Calculated properties

## Ru(0001) with a (2×2) O adlayer at quarter-monolayer coverage in hcp hollows, band of the torsion of CH3 bonded to N (4 modes per cell) at the reacting site after the step Ti(NMe2)4 → Ti(NMe2)3* + NMe2*, 1.0 nm² supercell
DFT (PBEsol) results
remark: such values missed their lab check in r2SCAN+rVV10; the product may have lower forms
harmonic wavenumber (intensity-weighted mean): 342 cm-1

## hexagonal GaN in P6_3mc, Ga-site Ge at an a-type TED, Burgers vector 1/3⟨11-20⟩, line along [0001], glide plane (1-100), core structure: 8 ring, one defect per 10.4 Å of line
DFT (r2SCAN) results
distance from Ge to its nearest atom (in the bulk, charge +1): 1.88 Å
Löwdin charge of Ge (in the bulk, charge +1): 1.26 e

## the aqueous cleavage of the Hf-O bond of Hf(OH)3-OHf(OH)3 (a cluster model of HfO2) by water, no further explicit waters, etchant at 1 mol/L, hydrolysis
ωB97M-V/C-PCM//B3LYP-D4 results
remark: this method missed its lab check; the change with temperature is unreliable; the metal has fewer neighbors than in many solids, so may react far more easily than its film; the metal may hold too few waters; ωB97M-V's barriers on metals are below measured ones; forms with a further bridge, which can be much lower, were left out
log10 of the Eyring rate per bond in s⁻¹ (80 °C, in pure water): 1.2
log10 of the Eyring rate per bond in s⁻¹ (160 °C, in pure water): 3.3

## amorphous In-Zn mixed oxide with a molar In-to-Zn ratio of 1:3, Zn atom (bonded to 4 O; 2.48 Å from the defect) at interstitial H (charge -1; as a hydroxyl; nearest metals Zn at 2.5 Å, In at 2.5 Å, Zn at 2.6 Å, In at 2.7 Å and Zn at 2.7 Å)
LAK on r2SCAN geometries results
remark: such values missed their lab check; a learned potential made the glass; it may ionize in a larger cell; metals trap two of the electrons, and in HSE06 such forms are almost never as stable as charge +1
quadrupole coupling C_Q of ⁶⁷Zn: -29.0 MHz

## OH-terminated α-cristobalite SiO2(101) with 4.9 single Si-OH groups per nm², band of the Hf-O stretch of O bonded to C and Hf (mixed with the skeletal bend at O bonded to C and Hf; rock of CH3 bonded to C; the higher in wavenumber of 2 such; one mode per cell) at the reacting site after the step O-H* + Hf(OEt)4 → O-Hf(OEt)3* + EtOH, 1.6 nm² supercell
DFT (PBEsol) results
remark: not checked against measurements; the product may have lower forms; rough, from few k-points
infrared intensity (per cell, summed over both in-plane directions): 130 km/mol

## AlN, Li(Al)-V(N), charge +1, atom: Li with 3 N at 1.92 to 1.95 Å, part of the defect
r2SCAN ΔSCF results
remark: such values missed their lab check, which had only other elements
core-level Li 1s binding-energy shift (relative to Li on Al's site at charge -2): 1.82 eV
initial-state part of the Li 1s shift (relative to Li on Al's site at charge -2): 1.79 eV
final-state (screening) part of the Li 1s shift (relative to Li on Al's site at charge -2): 0.03 eV

## monoclinic HfO2, Si(Hf)-W(Hf), most stable geometry for each charge state
DFT (r2SCAN) results
remark: not checked against measurements
lowest principal value of the elastic dipole (positive if it expands the crystal) (charge +2, Fermi level at the valence band top): -21.0 eV
middle principal value of the elastic dipole (positive if it expands the crystal) (charge +2, Fermi level at the valence band top): -7.6 eV
highest principal value of the elastic dipole (positive if it expands the crystal) (charge +2, Fermi level at the valence band top): -0.6 eV

## amorphous In-Ga-Zn oxide (In:Ga:Zn = 1:1:2), Ga atom (bonded to 4 O; 3.21 Å from the defect) at an O vacancy holding two H (charge +2; as one H on metal and a hydroxyl; the missing O was bonded to 1 Ga and 2 Zn; nearest metals Ga at 1.9 Å, Zn at 2.0 Å, Zn at 2.5 Å, Ga at 3.3 Å and Zn at 3.4 Å)
DFT (r2SCAN) results
remark: not checked against measurements; a learned potential made the glass; without the cell's charged background, about 0.2 eV higher per unit of positive charge; with the core hole its sign may differ
initial-state Ga 1s binding-energy shift (relative to its element's mean in the defect-free film): 0.13 eV
initial-state Ga 1s binding-energy shift (relative to the same atom without the defect): 0.14 eV

## amorphous Ga-Zn mixed oxide with a molar Ga-to-Zn ratio of 1:1, O atom (bonded to 2 Ga and 2 Zn; to 2 Ga and 1 Zn without the defect; 3.93 Å from the defect) at interstitial H (charge +1; as a hydroxyl; nearest metals Ga at 2.4 Å, Ga at 2.4 Å, Zn at 2.5 Å, Zn at 2.6 Å and Zn at 2.9 Å)
HSE06 on r2SCAN geometries results
remark: such values missed their lab check; a learned potential made the glass
quadrupole coupling C_Q of ¹⁷O: 2.66 MHz

## hydroxyl-covered monoclinic ZrO2(-111) with a bridging OH density of 4.5 × 10¹⁴ cm⁻², surface O atom (bonded to 3 Zr, and to Si of the adsorbate; 0.7 Å below the adsorbate-free surface's top heavy atom) beside intact adsorbed SiCl4, θ = 0.75 nm⁻²
r2SCAN+rVV10 results
remark: partly dissociated, with a bond stretched by over 18%; a bond of the surface opens
shortest bond length O-Zr: 2.28 Å
longest bond length O-Zr: 2.50 Å
bond length O-Si (to the adsorbate): 1.74 Å

## rutile O2Ti, Ni(Ti), charge +1, spin 1/2, about C1 symmetry, nucleus: Ti with 6 O at 1.82 to 2.24 Å, 2.24 Å from the atom with the most spin
PBEsol on HSE06 geometries results
remark: not checked against measurements; this charge is never the stable one; the ground state is unsure
quadrupole coupling eQVzz/h of ⁴⁷Ti: 15.0 MHz

## Si, Bi(Si)-V(Si), charge -1, spin 1, about C3v symmetry, nucleus: Si with 3 Si at 2.34 to 2.36 Å, with the most spin, mean of 3 alike
hybrid DFT (HSE06) results
net spin on the atom (in its Voronoi cell): 0.355 electrons
net s spin on the atom (in its PAW sphere): 0.038 electrons
net p spin on the atom (in its PAW sphere): 0.116 electrons

## NH2/NH-terminated β-Si3N4(0001) (6.0 NH2/nm², 6.0 NH/nm²), etch step (*N)2(*NH)SiCl + HCl(g) + H2O(g) → (*N)(*NH)SiCl2 + *NH + H2O(g) (HCl breaking the Si-N back bond (to *N), with H2O as the proton's relay), 1.50 nm² supercell
HSE06-D3(BJ)//r2SCAN+rVV10 with a ωB97M-V cluster correction results
remark: r2SCAN+rVV10 missed its lab check on barriers; a higher saddle may lie on the way; a proton is already shared or passed in the adsorbed state
activation barrier (from the adsorbed state): 3.24 eV

## non-crystalline Al2O3 carrying 7.2 fluorine atoms per nm² of surface, surface Al atom (bonded to 3 O and F, and to F of the adsorbate; 3.2 Å below the adsorbate-free surface's top heavy atom) beside reacted F2 (split into 2 × F (on Al)), θ = 0.90 nm⁻²
HSE06 ΔSCF on r2SCAN+rVV10 geometries results
remark: its lab check passed, but had no case like this; one small patch, and a learned potential made the glass; the surface is metastable, as it has a lower form; its calibration, in a metal, may not carry over; other products may be lower
core-level Al 2p3/2 binding energy (from the vacuum level of the adsorbate-free surface, calibrated to one measured line): 82.13 eV

## gaseous Pt(CO)3, name: tricarbonylplatinum
binary-encounter-Bethe (BEB) theory on G0W0 levels//ωB97X-D3(BJ) results
remark: not checked against measurements
total electron-impact ionization cross section at 70 eV: 15.3 Å²
total electron-impact ionization cross section at 100 eV: 15.4 Å²
total electron-impact ionization cross section at 200 eV: 13.0 Å²
total electron-impact ionization cross section at 500 eV: 7.98 Å²
total electron-impact ionization cross section at 1000 eV: 4.94 Å²

## amorphous In-Ga mixed oxide with a molar In-to-Ga ratio of 1:5, O atom (neighbours Ga at 1.88 Å (which has 4 O), Ga at 1.91 Å (5 O), Ga at 2.07 Å (5 O)), quenched sample no. 3, free of defects
LAK ΔSCF on r2SCAN geometries results
remark: not checked against measurements; a learned potential made the glass
core-level O 1s binding-energy shift (relative to its element's mean in the defect-free film): -0.09 eV